Crystal  System  Functional  Remark  Spin population summed over all H atoms [electrons]  Spin population summed over all Mg atoms [electrons]  Spin population summed over all Na atoms [electrons]  Spin population summed over all O atoms [electrons]
rock salt magnesium oxide  H_i-Na_Mg complex, spin-1/2 defect with charge -1 in a roughly C_3v configuration  DD-PBE0 on HSE06 geometries  this charge is never the stable one  0.55  0.02  0.00  0.43